First-principles data

Crystal  Symmetry  System  Method  Remark  γ_surf [J/m^2]
TaRu5Si4  P4/mmm  (110) surface, 4.1 Å film  vdW-DF-C09  doubtful: it includes the strain energy of another functional's geometry  2.62
ScRhCoIn (110) surface  F-43m  4.4 Å film  SevenNet-0 (machine-learned potential)  -  1.37
CsHO (100) surface  Pnma  6.6 Å film  SevenNet-l3i5 (machine-learned potential)  -  0.14
CoCu2 (001) surface  I4/mmm  5.5 Å film  r2SCAN  doubtful: it includes the strain energy of another functional's geometry  1.78
Ta12Cr (10-11) surface  R-3m  4.6 Å film  PET-MAD-S 1.6 (machine-learned potential)  -  2.59
Mg2ZnO3 (100) surface  Cmc2_1  4.9 Å film  r2SCAN  -  1.58
RhNi (100) surface  I4_1/amd  5.4 Å film  LDA  doubtful: it includes the strain energy of another functional's geometry  2.94
LaIr (10-10) surface  P6_3/mmc  15.4 Å film  r2SCAN  -  1.00
W2Mo  Cmcm  (010) surface, 13.3 Å film  PET-OMAD-S (machine-learned potential)  -  3.26
AgHgSI (010) surface  P2_12_12_1  11.3 Å film  r²SCAN+D4  -  0.22
CaZn4Al2 (101) surface  I4/mmm  4.1 Å film  optB86b-vdW  doubtful: it includes the strain energy of another functional's geometry  1.01
Zr3O2 (10-11) surface  R-3c  13.8 Å film  PBEsol  -  1.87
V5Mo4Rh (101) surface  P4/mmm  11.9 Å film  PET-OMat-S (machine-learned potential)  -  2.82
Sc2Zr2Ag (110) surface  I4/mmm  9.0 Å film  r²SCAN+D3(BJ)  -  1.60
Pt2Pd (110) surface  I4/mmm  9.8 Å film  MS-B86bl  doubtful: it includes the strain energy of another functional's geometry  1.95
silver aluminium oxide (110) surface  I-42d  5.2 Å film  r2SCAN  -  1.50